Calculated properties

According to SevenNet-l3i5+D3(BJ) (machine-learned potential), BaGeAs2O8 (#12) (+0.5% biaxial strain in the (001) plane) has a lowest zone-centre optic mode frequency (negative when imaginary) of 59.12 cm-1.